Simulation summary

According to RPBE, TiSi2 (space group Cmcm) (C49 phase (a < c < b setting), shear on the (010) plane in the [001] direction, remaining stress components relaxed to zero) has a true shear stress (at 21% shear strain) of 13.9 GPa. At the r²SCAN-D4//ωB97X-D3(BJ) level, the precursor complex of the gas-phase proton-transfer ligand exchange Co(acac)2 + (CH3)3CNH2 → Co((CH3)3CNH)(acac) + Hacac (quartet; Hacac: acetylacetone (enol), acac: acetylacetonate) (remark: not checked against measurements) shows an enthalpy at 298 K relative to the separated reactants of -51.9 kJ/mol.